Bi₃SbS₆ [Cmc2₁], (110) surface, 8.5 Å slab by WC (remark: doubtful: it includes the strain energy of another functional's geometry) => surface energy 0.19 J/m²